At the DFT-PBEsol level, rhombohedral Cl3H4NSn (R3, no. 146) (remark: without LO-TO splitting) shows an ω_max(Γ) of 3300 cm⁻¹.